DFT results

Compound & Theory & Remark & Allen-Feldman thermal conductivity (100 K) [W/(m K)] & Allen-Feldman thermal conductivity (150 K) [W/(m K)] & Allen-Feldman thermal conductivity (200 K) [W/(m K)] & Allen-Feldman thermal conductivity (250 K) [W/(m K)] & Allen-Feldman thermal conductivity (400 K) [W/(m K)] & Allen-Feldman thermal conductivity (500 K) [W/(m K)] \\
\hline
a-Zr$_{0.6}$Ba$_{0.4}$O$_{1.6}$ & r²SCAN+rVV10 & a learned potential made the glass; this method failed its lab check; its conductivities tend to be low & 0.360 & 0.474 & 0.554 & 0.609 & 0.692 & 0.717 \\
amorphous silicon aluminum boron oxynitride (Al/(Si+Al+B) = 0.24, B/(Si+Al+B) = 0.06, N/(N+O) = 0.68) & r²SCAN+rVV10 & a learned potential made the glass; this method failed its lab check; its conductivities tend to be low & 0.497 & 0.797 & 1.03 & 1.20 & 1.50 & 1.61 \\